BaMg2Ag4 (#139), neutral H at an interstitial site, 28 atoms per supercell / r²SCAN / greatest distance moved by any host atom 0.046 Å
WRh3 (#221), (3 1 1)-oriented surface, 10.4-Å-thick slab / PET-OMAD-S (machine-learned potential) / surface energy 2.83 J/m2
AgSn4 (P4/nbm), (101) surface, 8.8 Å film / r2SCAN+SOC / calculated electronic band gap 0.00 eV
Hf3Co2Zn3 (#189), (10-10)-oriented surface, 11.6-Å-thick slab / PBEsol / E_vac − EF 3.93 eV
RuCuZn2 (#123), neutral Ru vacancy defect, relative to the pure elements, supercell of 32 atoms / vdW-DF-cx (remark: doubtful: it includes the strain energy of another functional's geometry) / E_form 1.13 eV
WInO4 (#65) / r²SCAN / density of states within about 0.4 eV of the Fermi energy 0.219 states/eV per atom
Ca8As5S (#82), neutral As vacancy defect (site 1 of 2), relative to the pure elements, supercell of 28 atoms / PET-MAD-S 1.6 (machine-learned potential) / E_form 1.57 eV
Zn2TiO4 (P4322) / CAM-B3LYP / calculated largest energy gap near the Fermi level 7.343 eV / calculated energy of the lowest unoccupied state relative to the highest occupied state 7.343 eV; vs experiment: Zn2TiO4 (cubic inverse spinel, Fd-3m): optical gap 3.56 eV (direct Tauc plot, phase assigned within multiphase powder, diffuse reflectance Tauc plot)